* AlBiSe in P2_1/m: DFT-LDA shear modulus (Hill average) 12.15 GPa, Young's modulus (Hill average) 30.43 GPa, Poisson's ratio (Hill average) 0.253
* Ta4NiIr7 in C2/m, +2% (001) biaxial strain: PET-OMat-S (machine-learned potential) lowest optical phonon at the zone centre (negative if imaginary) 47.70 cm⁻¹
* SrLaAuGa in F-43m: MS-PBEl density of states within about 0.2 eV of the Fermi level 0.696 states/eV per atom, mean Fermi velocity 4.727 10⁵ m/s
* BeCdSeTe in Pmm2, ε_[001] = +1.5%, uniaxial: r²SCAN energy relative to the unstrained cell 0.912 meV/atom, uniaxial stress, positive in tension 0.818 GPa
* Sc2AgAl in P4/mmm, lattice fixed to that of Sc2CuAl: HSE density of states within about 0.2 eV of the Fermi level 0.439 states/eV per atom, mean Fermi velocity 5.095 10⁵ m/s
* Ta2MoZn in P4/mmm: optB88-vdW (remark: doubtful) mean Fermi velocity 3.955 10⁵ m/s
* LiBSiS4 in I-4: DD-RSH-CAM computed smallest direct gap 4.597 eV
* Ti6C5 in C2/m: HSEsol computed band gap 0.00 eV
* L12 Ni3Co in Pm-3m, +2.4% biaxial strain in the (001) plane: PET-OMat-S (machine-learned potential) volume 11.0 Å³ per atom
* PdAuAgIn in I-4m2, -2.4% (100) biaxial strain: HISS density of states within about 0.2 eV of the Fermi level 0.267 states/eV per atom, mean Fermi velocity 13.50 10⁵ m/s, energy relative to the unstrained cell 7.155 meV/atom, mean in-plane stress, positive in tension -3.334 GPa
* Be2CdZn2Te5 in R3m: r²SCAN (remark: without LO-TO splitting) highest zone-center phonon frequency 475 cm⁻¹
* ZrHfS3Se in P3m1: rVV10 (remark: without LO-TO splitting) highest zone-center phonon frequency 322 cm⁻¹
* Ba2Ca8ZnCd in I4/mmm: HSE computed band gap 0.00 eV
* Na3TeF in Pm-3m: HSE12+SOC volume 20.5 Å³ per atom
* BaZn2AgGe in I4mm: BLYP density of states within about 0.2 eV of the Fermi level 0.399 states/eV per atom
* HgZn3Se2Te2 in Pm: Stillinger-Weber (force field) lowest optical phonon at the zone centre (negative if imaginary) 56.74 cm⁻¹
* Ga4NPAs2 in Amm2: GGA-PBEsol volume 18.9 Å³ per atom
* Sc2Rh6B in Fm-3m, lattice fixed to that of Ti2Rh6B: HISS density of states within about 0.2 eV of the Fermi level 0.406 states/eV per atom
* BaSr3Cl4I4 in I4mm: r2SCAN+SOC (remark: doubtful) mean electron effective mass 0.56 electron masses
* LaNiSi in I4_1md: HSE (remark: without LO-TO splitting) highest zone-center phonon frequency 302 cm⁻¹
* V2MoO8 in Cmm2, +2% uniaxial strain along [100]: GGA-PBEsol lowest optical phonon at the zone centre (negative if imaginary) -213.9 cm⁻¹
* wurtzite ZnTe in P63mc, +1.2% biaxial strain in the (0001) plane: PET-OMat-S (machine-learned potential) energy relative to the unstrained cell 2.418 meV/atom, mean in-plane stress, positive in tension 1.079 GPa
* Cd4AsP7 in P2: r²SCAN density 4.503 g/cm³, mean distance to the nearest neighbour 2.351 Å, lattice constant a 4.508 Å, lattice constant b 7.713 Å, lattice constant c 7.862 Å, β of the conventional cell 90.24 °
* 4H-Ag in P6_3/mmc, ε_[11-20] = +1.2%, uniaxial: GFN1-xTB (tight binding) lowest optical phonon at the zone centre (negative if imaginary) 46.10 cm⁻¹